Computed values

tetragonal SnSi2C3 (space group I-4m2), +1.2% biaxial strain in the (001) plane; DFT-PBEsol; calculated direct gap Eg,dir 1.622 eV
rhombohedral WSTe (space group R3m); PBE0@PBE; calculated direct gap Eg,dir 2.789 eV
10H-SiC (space group P3m1), +1.2% uniaxial strain along [1-100]; DFT-PBE; calculated direct gap Eg,dir 3.071 eV [observed: unstrained SiC (3C, F-43m): smallest direct gap = 6.0 eV (298 K)]
trigonal GaAlN2 (space group P3m1), +1% uniaxial strain along [0001]; HSE06@PBE; calculated direct gap Eg,dir 3.999 eV